low-density non-crystalline InGaZnO$_{4}$ (mass density 5.53 g/cm³), In atom (neighbours O at 2.06, 2.19, 2.24 and 2.32 Å; H at 1.73 Å; nearest metal Zn at 2.94 Å; 1.73 Å from the defect) at an O vacancy holding one H (charge +1; as H on metal; the missing O was bonded to 3 Ga and 1 Zn; nearest metals Ga at 2.1 Å, Zn at 2.2 Å, Ga at 2.4 Å, Ga at 2.5 Å and Ga at 3.1 Å) by HSE06 ΔSCF on r2SCAN geometries (remark: not checked against measurements; a learned potential made the glass; the structure isn't a minimum in HSE06; without the cell's charged background, about 0.2 eV higher per unit of positive charge) → In 3d core-level binding energy shift relative to the In average in the defect-free film 0.19 eV